formula, symmetry, system, method, remark, result
orthorhombic CrPt5, "Cmmm, no. 65", -, GGA-PBEsol, without LO-TO splitting, highest-frequency Γ mode without LO–TO splitting 219 1/cm
orthorhombic BaO6Cl2, "Fdd2, no. 43", "(010) surface plane, 13.3 Å film", r²SCAN+rVV10, -, ionisation energy 7.40 eV
rhombohedral Ba2BiSbO6, -, "Zn_Bi, 1 in 4", AM05+U, doubtful, total spin moment per cell 0.007 μ_B; largest single-site spin moment (m_max) 0.000 μ_B
trigonal ordered Ba0.75Sr0.25Mg2, "P3m1, no. 156", -, r²SCAN, -, density of states N(E) averaged over approximately E_F ± 0.4 eV 0.752 states/eV per atom
orthorhombic CZGeS, -, "Bi_S (site 1 of 3), 1 in 16", LDA, doubtful: it includes the strain energy of another functional's geometry, energy of substitution 2.84 eV
cubic CaLaAuSn, "F-43m, no. 216", -, HSE, -, theoretical HOMO-LUMO gap 0.000 eV
tetragonal Pd5AuIn2, "I4/mmm, no. 139", "V_Au^{×}, 32-atom cell, from the pure elements", PET-OMAD-S (machine-learned potential), -, ΔE_f 1.33 eV
hexagonal YZnSn, "P6_3/mmc, no. 194", "Cd_Sn, 1 in 12", LDA, -, density of states N(E) averaged over approximately E_F ± 0.4 eV 0.243 states/eV per atom
Ba6RhPd, C2/m, "neutral Ba vacancy (site 1 of 2), 32-atom cell", TM, -, density of states N(E) averaged over approximately E_F ± 0.4 eV 0.856 states/eV per atom
tetragonal Cs4O5At, "I4, no. 79", "N_O (site 2 of 2), 1 in 15", r²SCAN+D3(BJ)-ATM, doubtful: the cell isn't fully relaxed, density of states N(E) averaged over approximately E_F ± 0.4 eV 0.243 states/eV per atom
tetragonal copper cadmium germanium selenide, -, "Rh_Cd, 1 in 5", r²SCAN, -, lattice parameter a 5.767 Å; c lattice constant 10.95 Å; average of the 4 shortest interatomic distances from the doping site 2.425 Å; relative change in mean atomic volume -1.446 %
monoclinic Cd2Hg2ZnS5, "Cm, no. 8", "(010) surface plane, 8.1 Å film", SOGGA, -, ionisation energy 5.74 eV
tetragonal In3NSb2, "I-4m2, no. 119", -, r²SCAN+D3(BJ)-ATM, -, volume 27.0 Å^3/atom
LaRu2Sb2, -, "(101)-cut slab, about 8 Å thick (on the ordered crystal's own axes), with As for the outermost Sb", r²SCAN, -, magnetic moment 0.19 μB per atom
orthorhombic Rb2Pd3S4, "Fddd, no. 70", "(010) surface plane, 5.4 Å film", GGA-PBEsol, -, ionisation energy 3.61 eV
monoclinic NbW4, "C2/m, no. 12", "(110) surface plane, 4.2 Å film", PET-OMat-S (machine-learned potential), -, specific surface energy 3.24 J m-2